A-La2O3, N_O–Al_La pair, charge 0, spin 1/2, on the O site with 6 La at a mean 2.73 Å, about Cs symmetry, nucleus: La with 6 O at 2.38 to 2.75 Å and 1 N at 2.70 Å, 2.7 Å from the atom with the most spin, mean of 2 alike; r2SCAN on HSE06 geometries (remark: this charge is never the stable one; the isotropic part lacks core polarization); A_iso(¹³⁹La) -19.8 MHz; axial component T of the ¹³⁹La A-tensor (A∥ = a_iso + 2T) 2.95 MHz